DFT results

When cubic PtAg3(111) surface [Pm-3m, #221] (film 6.9 angstroms in thickness) is calculated with DFT (PBEsol), the average nearest-neighbor distance ⟨dNN⟩ is 2.802 Å, the slab thickness d between the centres of the outermost atoms is 4.666 Å and the minimum nearest-neighbour distance is 2.765 Å.

When monoclinic GaAl5P2As4(010) surface [Cm, #8] (film 6.0 angstroms in thickness) is calculated with HSE06@PBE, the theoretical electronic band gap is 0.97 eV.

We ran rev-vdW-DF2 on a (001) thin film of TaW2 (approx. thickness: 14 Å, orientation: {110} (parent cubic basis)) and found that its electron work function is 5.01 eV.

We ran PBE+D3(BJ) on a neutral Sb vacancy (next to 3 Se and 3 Te) in a sheet of Sb2Se2Te (under +1.5% of biaxial strain in its plane, 35-atom cell) (remark: doubtful) and found that its electron work function is 5.22 eV.

We ran PW91 on 4H-SiC(10-10) surface [P6_3mc, #186] (10.7 Å film with H-terminated surfaces) and found that its ionization energy is 5.05 eV.

When orthorhombic Sb2AsClBr2 [Pmn2_1, #31] is calculated with MACE-MPA-0+D3(BJ) (machine-learned potential) (remark: doubtful: the cell's symmetry or starting geometry may have kept it from a lower structure), the E_form is -0.50 eV atom⁻¹.

We ran DFT (PBEsol) on a neutral O interstitial in PtPdGe2 [Pmn21] (32-atom cell) and found that its mean density of states in a window of roughly ±0.4 eV centred on EF is 0.292 states/eV per atom.

We ran PET-OMAD-S (machine-learned potential) on WC-type MoN(11-20) surface (film 5.7 angstroms in thickness) and found that its surface formation energy is 2.02 J/m^2.

We ran DFT-LDA on a free-standing 2D crystal of rhombohedral Ga2TeSe [R3m, #160] (4-layer slab) (remark: doubtful) and found that its electron affinity (EA) is 4.24 eV.

We ran DFT (PBEsol) on In-site Cd in trigonal InGaPSb [P3m1, #156] (substituted fraction x = 1/9) and found that its length of lattice vector a is 4.161 Å, its lattice parameter c is 7.124 Å, its average distance from the dopant site to its 4 nearest neighbors is 2.659 Å and its change in cell volume per atom is -1.014 %.

We ran DFT (PBE) on trigonal Mg2Sb3(11-20) surface [P-3m1, #164] (film 7.2 angstroms in thickness) and found that its electron work function is 4.46 eV.

We ran r2SCAN+rVV10 on S-site P (site 1 of 2) in monoclinic WSeS [C2/m, #12] (substituted fraction x = 1/8) (remark: doubtful: it includes the strain energy of another functional's geometry) and found that its substitutional energy is 1.89 eV.

When hexagonal NbSiC2(11-20) surface [P6_3mc, #186] (film 4.8 angstroms in thickness) is calculated with DFT (PBEsol), the average nearest-neighbor distance ⟨dNN⟩ is 1.878 Å, the slab thickness d between the centres of the outermost atoms is 3.279 Å and the minimum nearest-neighbour distance is 1.794 Å.

We ran r2SCAN meta-GGA on a neutral In-on-Cd antisite in beta-CdIn2Se4 [I-4, #82] (35-site supercell, all Δμ = 0 relative to the elemental phases) and found that its formation energy E_f is 0.94 eV.

We ran DFT (PBE) on Pt substituting for Co in TiMoCo [Ima2] (1 in 8) (remark: doubtful: it includes the strain energy of another functional's geometry) and found that its substitutional energy is -0.47 eV.

When Mg-site Na in cubic Mg2OsH6 [Fm-3m, #225] (substituted fraction x = 1/16) is calculated with r2SCAN meta-GGA, the length of lattice vector a is 6.663 Å, the average distance from the dopant site to its 12 nearest neighbors is 2.392 Å and the change in cell volume per atom is 1.366 %.